Simulation summary

According to GGA-PBEsol, zinc atoms randomly occupying aluminum lattice sites in Al2Cu (I4/mcm, #140) (c = 6.2/100 per lattice site, or 9% relative to Al sites only) has a Fermi-level DOS per atom of 0.36 states/(eV atom).

According to r2SCAN meta-GGA, an isolated [100] wire in vacuum, 0.96 nm in diameter, of Al2Au (Fm-3m, #225) (wire stoichiometry Al16Au8, 24 atoms in the 1D unit cell) has a Fermi-level DOS per atom of 0.314 states/(eV atom).

At the LDA on PBEsol geometries level, randomly placed interstitial B atoms in Co (P63/mmc) (3.1 per 100 lattice sites, begun with parallel moments) shows a Fermi-level DOS per atom of 0.87 states/(eV atom).

According to r2SCAN on PBEsol geometries, boron atoms randomly occupying nitrogen lattice sites in ZrN (Fm-3m, #225) (c = 2.9/100 per lattice site, or 6% relative to N sites only) has a Fermi-level DOS per atom of 0.33 states/(eV atom).